{"compound": "Ga₃AlP₄", "space_group": "P4̄m2, no. 115", "system": "biaxially strained by -1.5% in the (001) plane", "method": "LAK", "theoretical Eg (direct) [eV]": 2.427}